{"formula": "Ba3MgSe2S3", "sg": "P63/mcm", "case": "(11-20) surface", "xc": "r2SCAN+rVV10", "surface energy [J/m2]": 0.51}
{"formula": "Y2ON (1 1 0)", "sg": "P4/mmm, #123", "xc": "r2SCAN", "surface energy [J/m2]": 1.15}
{"formula": "NaTl2F4 (1 1 0)", "sg": "C2/m, #12", "xc": "r2SCAN+rVV10", "surface energy [J/m2]": 0.39}
{"formula": "Cu2Ga2Al (01-12)", "sg": "P-3m1, #164", "xc": "r2SCAN", "surface energy [J/m2]": 0.74}